When Hf2FeIr3 [Cmmm] is calculated with r²SCAN, the longitudinal speed of sound in a polycrystal is 4.406 km/s, the transverse speed of sound in a polycrystal is 2.175 km/s and the elastic Debye temperature is 289.5 K.
When GeOPb3 [No. 221] is calculated with MACE-MPA-0 (machine-learned potential), the longitudinal speed of sound in a polycrystal is 3.123 km/s, the transverse speed of sound in a polycrystal is 1.297 km/s and the elastic Debye temperature is 149.1 K.
We ran EAM (force field) on the Zr-Co-Cu compound ZrCoCu4 [No. 216] and found that its longitudinal speed of sound in a polycrystal is 4.988 km/s, its transverse speed of sound in a polycrystal is 2.520 km/s and its elastic Debye temperature is 359.9 K.
We ran GGA-PBEsol on the manganese rhenium boride MnReB8 [No. 10] (constrained to the MnFeB8 lattice) and found that its longitudinal speed of sound in a polycrystal is 9.983 km/s, its transverse speed of sound in a polycrystal is 5.931 km/s and its elastic Debye temperature is 1019 K.
When the Mg-Sc-Ir compound MgScIr4 [No. 216] is calculated with MACE-MPA-0 (machine-learned potential), the longitudinal speed of sound in a polycrystal is 4.534 km/s, the transverse speed of sound in a polycrystal is 2.177 km/s and the elastic Debye temperature is 286.5 K.
When the Nb-Zr-Al compound NbZrAl4 [No. 216] is calculated with PET-OMAD-S (machine-learned potential), the longitudinal speed of sound in a polycrystal is 6.823 km/s, the transverse speed of sound in a polycrystal is 4.138 km/s and the elastic Debye temperature is 536.3 K.
We ran PET-OMat-S (machine-learned potential) on MgZrPdHg [F-43m] and found that its longitudinal speed of sound in a polycrystal is 3.916 km/s, its transverse speed of sound in a polycrystal is 1.798 km/s and its elastic Debye temperature is 225.1 K.
When Co4Al3Si [P4/mmm] is calculated with r²SCAN, the longitudinal speed of sound in a polycrystal is 7.487 km/s, the transverse speed of sound in a polycrystal is 4.328 km/s and the elastic Debye temperature is 641.4 K.
We ran PET-OMat-S (machine-learned potential) on the Er-Au-Ag compound ErAuAg4 [No. 216] (remark: not the ground state) and found that its longitudinal speed of sound in a polycrystal is 3.106 km/s, its transverse speed of sound in a polycrystal is 1.304 km/s and its elastic Debye temperature is 163.1 K.
When the tantalum cobalt silicide TaCoSi [No. 216] is calculated with LDA, the longitudinal speed of sound in a polycrystal is 6.160 km/s, the transverse speed of sound in a polycrystal is 3.457 km/s and the elastic Debye temperature is 473.7 K.
We ran MACE-MPA-0 (machine-learned potential) on the La-Mg-Al compound LaMgAl4 [No. 216] (remark: doubtful: the cell is unstable against strain in DFT) and found that its longitudinal speed of sound in a polycrystal is 4.789 km/s, its transverse speed of sound in a polycrystal is 2.217 km/s and its elastic Debye temperature is 269.9 K.
We ran SevenNet-l3i5 (machine-learned potential) on the Pt-Mg compound PtMg7 [No. 225] and found that its longitudinal speed of sound in a polycrystal is 4.518 km/s, its transverse speed of sound in a polycrystal is 1.945 km/s and its elastic Debye temperature is 240.9 K.
We ran MACE-MPA-0 (machine-learned potential) on the Ti-Pt-Cu compound TiPt4Cu [No. 216] and found that its longitudinal speed of sound in a polycrystal is 4.480 km/s, its transverse speed of sound in a polycrystal is 2.207 km/s and its elastic Debye temperature is 290.3 K.
We ran PET-MAD-S 1.6 (machine-learned potential) on the scandium platinum boride Sc2Pt6B [No. 225] (remark: doubtful: the cell is unstable against strain in DFT) and found that its longitudinal speed of sound in a polycrystal is 3.848 km/s, its transverse speed of sound in a polycrystal is 1.522 km/s and its elastic Debye temperature is 207.1 K.
When SrCuMnGe2 [I-4m2] is calculated with r²SCAN, the longitudinal speed of sound in a polycrystal is 4.795 km/s, the transverse speed of sound in a polycrystal is 2.869 km/s and the elastic Debye temperature is 351.6 K.
When Sc2MnGa [P4/mmm] is calculated with r²SCAN, the longitudinal speed of sound in a polycrystal is 5.311 km/s, the transverse speed of sound in a polycrystal is 3.052 km/s and the elastic Debye temperature is 377.9 K.